DFT results

MACE-MPA-0 (machine-learned potential) predicts that the (001) surface plane of alpha-cristobalite SiO2 (d_slab = 5.3 Å) has a surface energy per unit area of 1.90 J/m2. In the lab, SiO2 (phase not stated) shows a mean surface energy of 0.2577 J/m² (powder, filler surface in air, sum of dispersion and polar components, gravimetric wetting measurement).
PBEsol+D3 predicts that the Se_I defect (2-fold site) in a sheet of TeI (sublattice concentration 1/16) has an electron work function of 5.35 eV.
PBEsol0 predicts that cubic SnCs2I6 (space group Fm-3m) has a calculated band gap E_g of 1.35 eV.
PBEsol predicts that the (11-20) surface of alpha-GeTe (space group R3m) (16.6 Å film) has an EA of 4.14 eV. When GeTe (R3m) is measured, the electron affinity is 4.2 eV (2e+20 carriers per cm³, from Al-Al2O3-GeTe junction, tunnelling).
r2SCAN gives the (010) surface plane of monoclinic PtIrSi2 (space group P2_1/m) (d_slab = 3.6 Å) (remark: doubtful: it includes the strain energy of another functional's geometry) a surface energy per unit area of 1.52 J/m2.
HSE06@PBE predicts that a sheet of Si4H has an EA of 3.48 eV.
PBEsol gives tetragonal SnZr2HfO8 (space group I-4) a mass density of 7.543 g/cm^3, an average nearest-neighbour interatomic distance of 2.032 Å, a unit-cell edge length a of 5.065 Å, a lattice constant c of 10.43 Å, an average distance d_avg from Hf to the 4 nearest atoms of 2.076 Å and an average distance d_avg from Sn to the 4 nearest atoms of 1.981 Å.
SCAN gives the V_Zr^× defect (next to 6 C) in trigonal Zr2CN (space group P-3m1) (simulation box of 36 atoms) a DOS within ~0.4 eV of E_F of 0.273 states/eV per atom.
PBEsol gives chalcopyrite GaAgSe2 a calculated band gap E_g of 0.23 eV. Experiment gives it a band gap of 1.8 eV (chalcopyrite, 298 K).
PBEsol predicts that the (010) surface of MoGeSi (space group Fdd2) (4.4 Å film) has an electron work function of 4.41 eV.
PBE predicts that the (001) surface plane of B1 ZrN (d_slab = 11.4 Å) (remark: doubtful: it includes the strain energy of another functional's geometry) has a surface energy per unit area of 1.31 J/m2.
PBE gives a film, in (001) orientation, of Ag2Pd (≈9-Å-thick layer, film plane {110} in the underlying cubic frame, outermost Ag exchanged for Au) an average nearest-neighbour interatomic distance of 2.820 Å, a height difference Δz between the highest and lowest atoms of 7.077 Å and a substituent–host NN distance in the slab of 2.817 Å.
PBEsol predicts that tetragonal HfSiO4 (space group I4_1md) has a formation energy per atom of -2.96 eV per atom. In the lab, HfSiO4 (hafnon (zircon structure), I41/amd) shows a formation enthalpy of -2050.6 kJ/mol, or -3.5422 eV/atom (298 K, drop solution calorimetry).
PBEsol gives the (11-20) surface plane of trigonal Al2GaP2As (space group P3m1) (d_slab = 3.9 Å) a surface energy per unit area of 0.71 J/m2.
r2SCAN gives the V_Ge^× defect (next to 3 Ge and 1 Si) in monoclinic Sn3SiGe4 (space group Cm) ((11-20) biaxial strain ε = -0.5% (indexed on the ordered crystal's axes), 32 atoms per cell, elemental reference states) (remark: doubtful: it includes the strain energy of another functional's geometry) a defect formation enthalpy ΔH_f of 2.62 eV.
EAM (force field) gives the (100) surface plane of monoclinic Mo2W3 (space group C2/m) (d_slab = 13.0 Å) a surface energy per unit area of 3.01 J/m2.
PET-OMat-S (machine-learned potential) predicts that the (110) surface plane of orthorhombic CuNiIrRu (space group Pmm2) (d_slab = 8.7 Å) has a surface energy per unit area of 2.02 J/m2.
PBE predicts that wurtzite CuCl (remark: doubtful: it includes the strain energy of another functional's geometry) has a formation energy per atom of -0.39 eV per atom. Measurements on CuCl (F-43m) find a formation enthalpy of -33 kcal/mol (298 K).
PBE+D3 gives monoclinic BiIn2Ag3O6 (space group C2/m) a directionally averaged hole effective mass (harmonic mean) of 1.672 m_0, an arithmetic mean of the Voigt and Reuss shear moduli of 21.50 GPa, a Young's modulus (Voigt–Reuss–Hill average) of 60.38 GPa, a highest Gamma-point phonon wavenumber of the calculated cell of 559.1 cm-1, a ΔE_mix vs. R-3m AgInO2 and R-3m AgBiO2 of -11.98 meV/atom and a Poisson's ratio (Hill) of 0.404.
PBEsol gives the As_Si defect (next to 2 Nb, 4 Si and 2 Ti) in orthorhombic NbTi3Si8 (space group Amm2) (doped with 12.5% arsenic) a unit-cell edge length a of 7.198 Å, a cell length b of 3.551 Å, a lattice constant c of 13.57 Å, a mean dopant-site bond length (CN = 8) of 2.630 Å and a ΔV_atom/V_atom of 2.570 %.
PBE predicts that the Hf_Fe defect in ferrite (Fe) (doped with 12.5% hafnium) has a DOS within ~0.4 eV of E_F of 0.849 states/eV per atom, a spin polarisation near the Fermi level of -2.88 %, a M_tot per cell of 14.36 μB and a highest spin magnetic moment among all atomic sites of 2.410 μB.
PBEsol gives the Si_C^× defect in trigonal Si2CGe (space group P3m1) (simulation box of 36 atoms) a DOS within ~0.4 eV of E_F of 0.247 states/eV per atom.
RPBE gives monoclinic PtPd3GeSi3 (space group Pm) (remark: doubtful: it includes the strain energy of another functional's geometry) a ΔE_mix vs. Pm Pt4GeSi3 and Pm Pd4GeSi3 of -7.041 meV/atom.
HSE06@PBE gives a neutral Ga-on-Al antisite (site 3 of 4) in GaAl2As3 (space group P3m1) (36-atom cell) a calculated width of the largest electronic gap close to E_F of 1.615 eV and a calculated energy of the lowest unoccupied state relative to the highest occupied state of 1.615 eV.
LDA gives the H_i^× defect in L12 FeNi3 (space group Pm-3m) (simulation box of 32 atoms) a spin polarisation near the Fermi level of -52.73 %, a M_tot per cell of 35.91 μB and a highest spin magnetic moment among all atomic sites of 2.718 μB.
PBEsol gives tetragonal NbTa3Ga4O16 (space group I-42m) a formation energy per atom of -2.41 eV per atom.
HSE06+D3(BJ)-ATM predicts that LaYNb2O8 (space group C2) has a calculated width of the largest electronic gap close to E_F of 5.091 eV and a calculated energy of the lowest unoccupied state relative to the highest occupied state of 5.091 eV.
LAK predicts that B1 SrO (remark: doubtful: it includes the strain energy of another functional's geometry) has a formation energy per atom of -3.03 eV per atom. Experimentally, it has a formation enthalpy of -592 kJ/mol, or -3.068 eV/atom (NaCl type, 298 K).
PBE gives the (100) surface of NbW2CN2 (space group C2) (6.1 Å film) a DOS within ~0.2 eV of E_F of 0.477 states/eV per atom.
LDA gives the V_Be^× defect in orthorhombic BeGeCTe (space group I2_12_12_1) (+3% biaxial epitaxial strain on (010) (ordered-phase indexing), 32-atom simulation cell) (remark: doubtful: the average over energy may be far from the value at the Fermi level itself, and can even change the other way) a DOS within ~0.4 eV of E_F of 0.241 states/eV per atom.
r2SCAN+rVV10 predicts that a sheet of CaSiTe3 (space group R3m) (1 layer) (remark: doubtful: it includes the strain energy of another functional's geometry) has a formation energy per atom of -0.41 eV per atom.
r2SCAN predicts that the (001) surface of HfTiO4 (space group C2/m) (6.5 Å film) has an EA of 3.23 eV.